formula, space group, system, functional, result
Li2SiTeO6, R3, -, DFT-LDA, electron effective mass 0.67 m0
CF-type monocalcium aluminate, -, at p = 12 GPa, EV93, hole effective mass (harmonic mean over directions) 1.425 m0
Sc2MnCuIn4 intermetallic, Amm2, -, GGA-PBEsol, net magnetic moment μ 0.3 μ_B/atom
Co2Pt5Pd3Si5 (cobalt platinum palladium silicide), R3m, -, GGA-PBEsol, electronic density of states near the Fermi level (within about 0.4 eV) 0.661 states/eV per atom; spin polarization around the Fermi energy -15.75 %; largest local spin magnetic moment μ_spin 0.929 μ_B
Pd3Cu2 intermetallic, R-3m, -, PET-OMAD-S (machine-learned potential), ΔE_f 0.0 eV per atom
PdAg intermetallic, P2_1/m, -, GGA-PBEsol, computed band gap E_g 0.0 eV
MgBeZn4S6 (magnesium beryllium zinc sulfide), Cm, +2% axial strain in the [100] direction, GW (G₀W₀@HSE06), computed band gap E_g 4.4 eV
cubic perovskite barium bismuthate, -, at p = 8 GPa, r²SCAN, electronic density of states near the Fermi level (within about 0.2 eV) 0.142 states/eV per atom